Calculated properties

According to r2SCAN+rVV10, the etch step (*N)2(*NH)Si(NH2) + HF(g) → (*N)2(*NH)SiF + NH3(g) (HF replacing NH2) on β-Si3N4(0001) with 6.0 NH2 and 6.0 NH per nm² (1.50 nm² cell) has a change in zero-point energy from the adsorbed state to the transition state of 0.07 eV, a zero-point energy correction to the transition-state energy, relative to the separated reactants of 0.15 eV, a change in zero-point energy on adsorption, before reaction of 0.08 eV and a ΔZPE of reaction (separated reactants → separated products) of 0.03 eV.
At the rev-vdW-DF2 level, Mo(CH3NCH2) adsorbed on Mo/Si-terminated tetragonal MoSi2(110) shows a shortest Mo–Si bond length between adsorbate and surface of 2.31 Å, a d_min(Mo_ads-Mo_surf) of 2.66 Å, a shortest N–Mo bond length between adsorbate and surface of 2.18 Å, a Mo–C bond length in the adsorbate of 2.17 Å, a longest C-H bond length in the adsorbate of 1.11 Å and a Mo–N bond length in the adsorbate of 2.18 Å.
According to r2SCAN+rVV10, the (111) surface of brookite (Pbca) TiO2 (long axis a, with water at a chemical potential of -1.5 eV from a free molecule's energy at 0 K, lowest termination found) (remark: not checked against measurements) has a surface energy of 1.22 J/m² and a water coverage of 0 H2O per nm².
According to ωB97X-D3(BJ), gaseous SiMe2(NiPr2) (name: (diisopropylamido)dimethylsilicon) has a Hirshfeld partial charge on silicon of 0.25 e, a Hirshfeld charge on each CH3 ligand of -0.10 e, a Hirshfeld charge on the diisopropylamido ligand of -0.06 e, a Hirshfeld atomic spin population of silicon of 0.66, a Hirshfeld spin density on each methyl ligand of 0.08 and a Hirshfeld spin population on the diisopropylamido ligand of 0.17.